DFT results

Co21Sn2B6 (cobalt tin boride) in Fm-3m, No. 225 by DFT (r2SCAN) -> largest atomic magnetic moment 2.13 μB, spontaneous magnetization 1.08 T, magnitude of the spin polarization at the Fermi level 51 %, energy of the lowest non-ferromagnetic order relative to the ferromagnetic state 25 meV per magnetic atom [expt.: saturation moment per atom 0.514 μB (tau (Cr23C6 type), per Co atom, extrapolated to 0 K and infinite field)]